Simulation summary

[r2SCAN] monoclinic HfO₂, complex formed by a substitutional S impurity at the O site and a substitutional C impurity at the O site (remark: C_O–S_O(+4) may not be converged; a level of C_O–S_O may be missing): metastable charge-state transition level (5+/4+) referenced to the VBM = 0.81 eV, metastable charge-state transition level (4+/3+) referenced to the VBM = 1.92 eV